compound & space group & method & ρ_calc [g/cm3] & average nearest-neighbour interatomic distance [Å] & cell length a [Å] & c [Å] & Si-site bond length averaged over the 6 nearest neighbours [Å] \\
\hline
Zn2SnSiO6 & R3 & DFT (PBE) & 6.093 & 1.888 & 5.124 & 13.43 & 1.836 \\